Calculated properties

Calculations on SrMo2O4 in No. 59 with r2SCAN yield a density of 6.50 g/cm^3, an E_coh of 5.66 eV/atom and a density of states at the Fermi level of 0.288 per eV per atom.

Calculations on WO2 in No. 60 (element: W) with PBEsol+U+V yield a mean U_LR of 4.12 eV, a linear-response inter-site V averaged over the ligands of 1.04 eV and a d-orbital contribution to the valence band maximum from PBEsol+U+V of 60 %.